## Li2InAlS4 [I-4]
r²SCAN results
electron effective mass: 0.40 m0

## TiPdGe [F-43m]
MS2 results
electron effective mass: 1.02 m0

## Mg3Sn2Se5 [R-3m]
r²SCAN results
electron effective mass: 0.27 m0

## monoclinic InAlO3 [No. 12]
r²SCAN+D3(BJ) results
electron effective mass: 0.30 m0

## rhombohedral CdIn4P4Se [No. 160]
r²SCAN results
electron effective mass: 0.07 m0

## rhombohedral Ba2AuN [No. 160]
GGA-PBEsol results
remark: doubtful
electron effective mass: 0.23 m0

## cubic NaAg3ZrSe4 [No. 215]
GGA-PBEsol results
electron effective mass: 0.25 m0

## tetragonal Mg4VO5 [No. 87]
HSE results
remark: not the ground state
electron effective mass: 0.36 m0

## tetragonal LaCu2BiO2S2 [No. 99]
GGA-PBEsol results
electron effective mass: 0.30 m0

## Mg2Zn3S2Te3 [Imm2]
r²SCAN+D3(BJ)-ATM results
electron effective mass: 0.18 m0

## InCdF3 [Pm-3m]
TASK results
electron effective mass: 0.58 m0

## rhombohedral KSrSCl [No. 160]
HSE results
electron effective mass: 0.38 m0